{"compound": "initially bare rutile GeO2(110), after replacing 2.8 O per nm² by S", "system": "1.07 nm² cell", "method": "r2SCAN+rVV10", "remark": "from a provisional projection; sensitive to the slab's thickness", "mean S-Ge ICOHP for added sulfur bonded to 2 Ge [eV]": -6.44, "avg. S-Ge bond order from ICOBI, added S on 2 Ge": 0.85}